Computed values

Formula, Space group, Case, Method, Mean atomic volume of the crystalline phase from first-principles MD at 900 K [Å3/atom]
SnGeO4, Cmmm, "temperature: 900, phases: crystal", r2SCAN+rVV10, 10.81